- intermetallic Ta2NbGa2 (space group P4/mbm, no. 127), (100) surface, film thickness 10.3 Å: DFT-HSE06 N(E) within ~0.2 eV of EF 0.518 states/eV per atom
- tiemannite (HgSe), Cu dopant on a Hg site (CuHg), 1 of 16 replaced: DFT-PBEsol substitutional energy 0.30 eV
- hexagonal ZrO (space group P-62m, no. 189), Pt dopant on a Zr site (PtZr) (3-fold site), 5.56% Pt substitution: DFT (LDA) N(E) within ~0.4 eV of EF 0.209 states/eV per atom
- In2Po5 (space group C2/m, no. 12), sheet, layer count 1: r2SCAN+D4 electron effective mass m* 0.20 m₀